{"formula": "amorphous InGaZnO4 (cooled at 270 K/ps)", "case": "O atom (bonded to 1 In, 1 Ga and 1 Zn; 3.04 Å from the defect) at interstitial H (charge -1; as a hydroxyl; nearest metals Zn at 2.5 Å, In at 2.5 Å, In at 2.7 Å, Zn at 2.7 Å and Zn at 2.8 Å)", "xc": "r²SCAN", "remark": "not checked against measurements; a learned potential made the glass; the structure isn't a minimum in HSE06; it may ionize in a larger cell; metals trap two of the electrons, and in HSE06 such forms are almost never as stable as charge +1; includes a lasting rearrangement of the glass; without the cell's charged background, about 0.2 eV higher per unit of positive charge; with the core hole its sign may differ", "O 1s BE shift (initial state only) vs. mean O BE of the defect-free film [eV]": -0.21, "O 1s binding energy shift in the initial-state approximation, relative to the same atom without the defect [eV]": -0.15}